Simulation summary

We ran r2SCAN meta-GGA on tetragonal Mg2HgZnS4 (magnesium mercury zinc sulfide) in I-42m and found that its optical dielectric constant calculated with r2SCAN is 5.08.